Simulation summary

ordered AlAs<sub>0.5</sub>Sb<sub>0.5</sub> [P-4m2], (001) plane strained biaxially by +1.5%, remaining dimensions unchanged | GGA-PBEsol | directionally averaged hole effective mass (harmonic mean): 0.170 m_e | E<sub>strain</sub>: 4.853 meV/atom | mean in-plane stress σ<sub>∥</sub> (positive = tensile): 1.951 GPa
rock-salt strontium oxide, (111) in-plane biaxial strain of +1% | PBEsol+D3(BJ) | directionally averaged hole effective mass (harmonic mean): 0.813 m_e | E<sub>strain</sub>: 1.847 meV/atom | mean in-plane stress σ<sub>∥</sub> (positive = tensile): 1.867 GPa
NaN3 [R-3m], started as R-3m | GGA-PBEsol | directionally averaged hole effective mass (harmonic mean): 2.232 m_e | second-order elastic constant C<sub>11</sub>: 34.61 GPa | second-order elastic constant C<sub>12</sub>: 12.62 GPa | second-order elastic constant C<sub>13</sub>: 20.30 GPa | second-order elastic constant C<sub>33</sub>: 94.36 GPa
ordered In<sub>0.5</sub>Ga<sub>0.5</sub>N [R-3m] | GGA-PBEsol (remark: doubtful) | directionally averaged hole effective mass (harmonic mean): 0.600 m_e
CdSnS<sub>2</sub> [P-4m2] | GGA-PBEsol | directionally averaged hole effective mass (harmonic mean): 0.753 m_e
rock-salt strontium telluride, (001) in-plane biaxial strain of +0.8% | LDA (VWN) | directionally averaged hole effective mass (harmonic mean): 0.326 m_e
ordered Sc<sub>0.5</sub>Al<sub>0.5</sub>N [P3m1] | LAK | directionally averaged hole effective mass (harmonic mean): 3.175 m_e
ordered Ga<sub>0.5</sub>Al<sub>0.5</sub>Sb [P-4m2], (001) in-plane biaxial strain of -1.2% | PBEsol+D3(BJ) | directionally averaged hole effective mass (harmonic mean): 0.115 m_e | E<sub>strain</sub>: 2.171 meV/atom | mean in-plane stress σ<sub>∥</sub> (positive = tensile): -1.054 GPa